hafnium lead carbide MAX phase (0001)
functional: r²SCAN
r²SCAN ΔE_ads(F): -3.19 eV

HfTiRu2 [Fm-3m], (110) surface, slab: large
functional: r²SCAN
r²SCAN ΔE_ads(F): -2.195 eV

Ni12Li2P7 [P-6, No. 174]
functional: r²SCAN
r²SCAN ΔE_ads(F): -0.941 eV

VFeAs2 [Pbcn], (001) surface, slab: large
functional: r²SCAN
r²SCAN ΔE_ads(F): -0.651 eV

eta-Hf3N2 (01-15)
functional: r²SCAN
r²SCAN ΔE_ads(F): -3.094 eV

NiHf3Ge3 (20-1) [C2/m, No. 12]
functional: r²SCAN
r²SCAN ΔE_ads(F): -1.639 eV

Sn4IrNi3La2 [P4mm, No. 99]
functional: r²SCAN
remark: −2.62 eV on another face
r²SCAN ΔE_ads(F): -1.71 eV

MnHfSi (101) [Pnma, No. 62], slab: large
functional: r²SCAN
r²SCAN ΔE_ads(F): -2.617 eV

Ti2HfN3 (103) [Immm, No. 71]
functional: r²SCAN
r²SCAN ΔE_ads(F): -2.61 eV

GaTi2Ge3 [Amm2, No. 38]
functional: r²SCAN
remark: −1.66 eV on another face
r²SCAN ΔE_ads(F): -1.004 eV

Zr5O2 (100) [C2/c, No. 15]
functional: r²SCAN
r²SCAN ΔE_ads(F): -3.043 eV

Zr6GaN4 (130) [Cmcm, No. 63]
functional: r²SCAN
r²SCAN ΔE_ads(F): -2.867 eV

rock-salt niobium monocarbide (100)
functional: r²SCAN
r²SCAN ΔE_ads(F): -1.294 eV

Hf2Ag [I4/mmm], (103) surface, slab: large
functional: r²SCAN
r²SCAN ΔE_ads(F): -2.789 eV

Fe2TiAl [Fm-3m], (100) surface
functional: r²SCAN
r²SCAN ΔE_ads(F): -2.181 eV

PdTiZr [P4/nmm, No. 129], slab: large
functional: r²SCAN
remark: −2.98 eV and −3.00 eV on other faces
r²SCAN ΔE_ads(F): -2.36 eV

Ti2AlN [P63/mmc], (10-10) surface
functional: r²SCAN
r²SCAN ΔE_ads(F): -2.254 eV

TiZrC (100) [F-43m, No. 216], slab: large
functional: r²SCAN
r²SCAN ΔE_ads(F): -3.044 eV

Hf2Sb3Te (20-1) [Cm, No. 8]
functional: r²SCAN
r²SCAN ΔE_ads(F): -1.309 eV

Rh5NiTa2 [Pbam, No. 55]
functional: r²SCAN
r²SCAN ΔE_ads(F): -1.59 eV

Ti6Ni16Si7 [Fm-3m], (110) surface
functional: r²SCAN
r²SCAN ΔE_ads(F): -2.247 eV

MoNb4Ta4 (110) [I4/mmm, No. 139]
functional: r²SCAN
r²SCAN ΔE_ads(F): -2.221 eV

InCu3 (001) [Pmmn, No. 59]
functional: r²SCAN
r²SCAN ΔE_ads(F): -0.282 eV

IrTiSi [Pnma, No. 62]
functional: r²SCAN
r²SCAN ΔE_ads(F): -1.663 eV

CuSr2Si (0001) [R3m, No. 160]
functional: r²SCAN
r²SCAN ΔE_ads(F): -3.346 eV

CuTi2Sb3 (110) [P-4m2, No. 115]
functional: r²SCAN
r²SCAN ΔE_ads(F): -1.294 eV

WSi (001) [P4/nmm, No. 129]
functional: r²SCAN
r²SCAN ΔE_ads(F): -1.81 eV

hafnium tin carbide MAX phase (0001) [P63/mmc, No. 194]
functional: r²SCAN
r²SCAN ΔE_ads(F): -3.226 eV

ZrErN2 (10-14) [R-3m, No. 166]
functional: r²SCAN
r²SCAN ΔE_ads(F): -2.373 eV

AlMn2 (103) [I4/mmm, No. 139], slab: large
functional: r²SCAN
r²SCAN ΔE_ads(F): -1.425 eV

niobium digermanide (NbGe2) [P6222, No. 180], (0001) surface plane, slab: large
functional: r²SCAN
r²SCAN ΔE_ads(F): -1.592 eV

GaTi2N MAX phase (10-10)
functional: r²SCAN
r²SCAN ΔE_ads(F): -1.973 eV